{"compound": "intermetallic SrMg2Rh", "space_group": "#160", "method": "DFT-r2SCAN", "near-Fermi-level density of states (DOS, window half-width ≈ 0.4 eV) [states/eV per atom]": 0.469}
{"compound": "Ba2MgS2I2(100)", "space_group": "#139", "system": "9.9 Å thick film", "method": "DFT-HSE06", "calculated band gap Eg [eV]": 3.55}
{"compound": "rubidium scandium indium chloride (RbScIn2Cl6)", "space_group": "#146", "system": "neutral interstitial Cl, calculated in a cell of 30 atoms", "method": "WC", "remark": "doubtful", "cell spin magnetic moment [Bohr magnetons]": 0.069, "max. atomic spin moment ms [Bohr magnetons]": 0.023}
{"compound": "tungsten oxide (WO3)", "space_group": "#113", "method": "DFT-HSE06", "calculated largest gap near EF [eV]": 2.569, "calculated gap between the highest occupied and lowest unoccupied levels [eV]": 2.569, "experimental value": "WO3 (P21/c): band gap = 2.76 eV"}
{"compound": "intermetallic Hf6Zr2Mn", "space_group": "#189", "system": "neutral Hf vacancy (14-fold site), relative to the pure elements, supercell of 27 atoms", "method": "PET-OMat-S (machine-learned potential)", "defect formation enthalpy ΔHf [eV]": 2.76}
{"compound": "yttrium lutetium oxide (YLuO3)", "space_group": "#8", "system": "Lu-site Ti (site 2 of 3), sublattice concentration 1/6", "method": "DD-r²SCANH", "calculated largest gap near EF [eV]": 4.000, "calculated gap between the highest occupied and lowest unoccupied levels [eV]": 4.000, "cell spin magnetic moment [Bohr magnetons]": 1, "max. atomic spin moment ms [Bohr magnetons]": 0.781}
{"compound": "intermetallic Fe5PtPd3Ni(110)", "space_group": "#99", "system": "3.7 Å thick film", "method": "DFT-HSE06", "calculated band gap Eg [eV]": 0.00}
{"compound": "ordered K0.75Na0.25H", "space_group": "#221", "method": "DFT-PBEsol", "remark": "doubtful: the cell and its end members may not have kept one structure", "mixing enthalpy with respect to Fm-3m KH and Fm-3m NaH [meV per atom]": 32.93}